Formula & System & Theory & Remark & EIS relative to isolated DB⁰ + H2(g) + h⁺ at the GaN VBM [eV] \\
\hline
an N dangling bond (backed by three Ga) near the interface of SiO2 on the polar faces of GaN & 0.9 Å into the GaN from interface 2, the N face, (000-1), of GaN against SiO2, total charge +1, reaction: N-H + H on an anion → bare N + H2 & r2SCAN meta-GGA & one path at one site in one model; the reactants have a lower arrangement; not checked against measurements & -4.41 \\